dipolar dissociation (DD) channel e⁻ + RuH₂ → H⁻ + [RuH]⁺ + e⁻ (gas phase); r²SCAN-D4//ωB97X-D3(BJ) (remark: not checked against measurements; a ground state's spin is unsure); thermodynamic energy threshold E_thr at 0 K: 10.30 eV
gas-phase reaction e + IrO₃ → IrO₂ + O⁺ + 2e; CCSD(T)//ωB97X-D3(BJ) (remark: not checked against measurements; spin-contaminated); thermodynamic energy threshold E_thr at 0 K: 17.66 eV
gas-phase reaction e + GeH₃(NH₂) → NH₂⁺ + GeH₃ + 2e; B2GP-PLYP-D3(BJ)//ωB97X-D3(BJ) (remark: not checked against measurements); thermodynamic energy threshold E_thr at 0 K: 14.62 eV
dissociative electron attachment to gas-phase In(NH₂) giving NH₂⁻ and In; ωB97M-V//ωB97X-D3(BJ) (remark: not checked against measurements); thermodynamic energy threshold E_thr at 0 K: 2.37 eV
gas-phase ion-pair formation e⁻ + PhCF3 → C7H4F3⁺ (SMILES FC(F)(F)c1[c]cccc1) + H⁻ + e⁻, parent molecule: trifluoromethylbenzene; B2GP-PLYP-D3(BJ)//ωB97X-D3(BJ) (remark: not checked against measurements); thermodynamic energy threshold E_thr at 0 K: 13.05 eV
gas-phase dissociative ionization e⁻ + BMe2(SMe) → BMe(SMe)⁺ + CH3 + 2 e⁻; PBE0-D3(BJ)//ωB97X-D3(BJ) (remark: not checked against measurements); thermodynamic energy threshold E_thr at 0 K: 10.64 eV
e + CO(OH)₂ → O + C(OH)₂+ + 2e (dissociative ionization, gas phase), parent molecule: carbonic acid; ωB97M-V//ωB97X-D3(BJ); thermodynamic energy threshold E_thr at 0 K: 15.72 eV
gas-phase ion-pair formation e⁻ + MoO2(acac) → MoO2⁺ + acac⁻ + e⁻, acac: acetylacetonato; PBE0-D3(BJ)//ωB97X-D3(BJ) (remark: not checked against measurements); thermodynamic energy threshold E_thr at 0 K: 11.17 eV
gas-phase dissociative ionization e⁻ + MoO2Cl(NMe2) → MoOCl(NMe2)⁺ + O + 2 e⁻; B2GP-PLYP-D3(BJ)//ωB97X-D3(BJ) (remark: not checked against measurements; spin-contaminated); thermodynamic energy threshold E_thr at 0 K: 14.31 eV
the gas-phase dissociative ionization e⁻ + LaH2(NH2) → LaH2 + NH2⁺ + 2 e⁻; PBE0-D3(BJ)//ωB97X-D3(BJ) (remark: not checked against measurements); thermodynamic energy threshold E_thr at 0 K: 15.15 eV
gas-phase dissociative electron attachment e⁻ + SiEt(OMe)2 → Si(OMe)2 + C2H5⁻; PBE0-D3(BJ)//ωB97X-D3(BJ) (remark: not checked against measurements); thermodynamic energy threshold E_thr at 0 K: 2.00 eV
the gas-phase dissociative ionization e⁻ + HfCl3(SMe) → HfCl3⁺ + SMe + 2 e⁻; B2GP-PLYP-D3(BJ)//ωB97X-D3(BJ) (remark: not checked against measurements); thermodynamic energy threshold E_thr at 0 K: 11.71 eV
gas-phase DEA channel W(OH)₂ + e⁻ → W(OH) + OH⁻; r²SCAN-D4//ωB97X-D3(BJ) (remark: not checked against measurements; a ground state's spin is unsure); thermodynamic energy threshold E_thr at 0 K: 3.71 eV
gas-phase dissociative electron attachment e⁻ + SiH(OMe)3 → Si(OMe)3⁻ + H; B2GP-PLYP-D3(BJ)//ωB97X-D3(BJ) (remark: not checked against measurements); thermodynamic energy threshold E_thr at 0 K: 2.75 eV
gas-phase dissociative electron attachment e⁻ + ZnH(OMe) → Zn(OMe)⁻ + H; ωB97M-V//ωB97X-D3(BJ) (remark: not checked against measurements); thermodynamic energy threshold E_thr at 0 K: 1.79 eV
dipolar dissociation (DD) channel e⁻ + BHI → H⁻ + [BI]⁺ + e⁻ (gas phase); B2GP-PLYP-D3(BJ)//ωB97X-D3(BJ) (remark: not checked against measurements); thermodynamic energy threshold E_thr at 0 K: 11.51 eV
gas-phase reaction e + BH₂(PH₃) → BH(PH₃) + H⁺ + 2e; ωB97M-V//ωB97X-D3(BJ) (remark: not checked against measurements); thermodynamic energy threshold E_thr at 0 K: 17.68 eV
gas-phase dissociative ionization e⁻ + ZnCl(NMe2) → ZnCl + NMe2⁺ + 2 e⁻; PBE0-D3(BJ)//ωB97X-D3(BJ) (remark: not checked against measurements; a ground state's spin is unsure; the ion is taken intact, though it has a lower isomer); thermodynamic energy threshold E_thr at 0 K: 11.36 eV
MoCl(CO)⁻ formation through loss of neutral CO in DEA to gaseous MoCl(CO)₂; B2GP-PLYP-D3(BJ)//ωB97X-D3(BJ) (remark: not checked against measurements; a ground state's spin is unsure); thermodynamic energy threshold E_thr at 0 K: 0.13 eV
the gas-phase dissociative electron attachment e⁻ + SiPh → Si + Ph⁻; B2GP-PLYP-D3(BJ)//ωB97X-D3(BJ) (remark: not checked against measurements); thermodynamic energy threshold E_thr at 0 K: 2.54 eV
gas-phase reaction e + Si(CF₃)₃ → CF₃⁺ + Si(CF₃)₂ + 2e; PBE0-D3(BJ)//ωB97X-D3(BJ) (remark: not checked against measurements); thermodynamic energy threshold E_thr at 0 K: 11.46 eV
gas-phase dissociative ionization e⁻ + norbornadiene → C7H7 (SMILES C1=CC2C=C[C]1C2) + H⁺ + 2 e⁻, parent molecule: bicyclo[2.2.1]hepta-2,5-diene; B2GP-PLYP-D3(BJ)//ωB97X-D3(BJ) (remark: this method's mean absolute error is over its lab check's limit); thermodynamic energy threshold E_thr at 0 K: 18.15 eV
the gas-phase ion-pair formation e⁻ + BCl3(AsH3) → BCl2(AsH3)⁺ + Cl⁻ + e⁻; CCSD(T)//ωB97X-D3(BJ) (remark: not checked against measurements); thermodynamic energy threshold E_thr at 0 K: 7.03 eV
the gas-phase dissociative ionization e⁻ + MoClBr3 → MoClBr2 + Br⁺ + 2 e⁻; r²SCAN-D4//ωB97X-D3(BJ) (remark: not checked against measurements); thermodynamic energy threshold E_thr at 0 K: 14.93 eV